* RbFe12Co14Ga4 [Cmcm]: r²SCAN ρ_calc 7.37 g/cm³, formation energy with respect to competing phases 34 meV per atom, atomisation energy per atom 4.53 eV per atom, electronic density of states at the Fermi level N(E_F) 0.25 per eV per atom
* 2H-ScCuO2: a calculation of effective masses (r2SCAN on HSE06's structure, without spin-orbit coupling) lightest principal electron mass 1.06 m_0, largest principal value of the conduction-band effective mass tensor 1.22 m_0, DOS effective mass of electrons m_de 2.27 m_0, CB to CB+1 separation ΔE at the CBM k-point 0.72 eV, minimum CB to CB+1 separation ΔE_min around the CBM 0.40 eV, energy separation between the CBM and the opposite-spin conduction band edge 0.00 eV
* YZnPO [R-3m], interstitial H: the study of a defect (r2SCAN, against HSE06's band edges) defect formation energy at mid-gap under the most favorable growth conditions 0.76 eV, formation energy of H_i⁺ at the VBM 1.32 eV
* monoclinic RuPdSi2Te2 [P21/c]: HSE calculated smallest valence-to-conduction band separation at the same k-point 0.35 eV
* orthorhombic In5Mg4 [Cmmm]: r2SCAN+rVV10 magnetic moment 0.00 μB/atom
* ZnSbO3F [Immm]: r2SCAN+rVV10 volume 11.2 Å^3/atom
* tetragonal GaKTe2 [I4/mcm]: DD-r2SCANH with spin-orbit coupling calculated energy band gap 1.49 eV
* Na2MgSbBr [P4/nmm]: diffusion Monte Carlo on cohesion (with LDA's fixed nodes) atomisation energy per atom calculated with diffusion QMC 2.64 eV per atom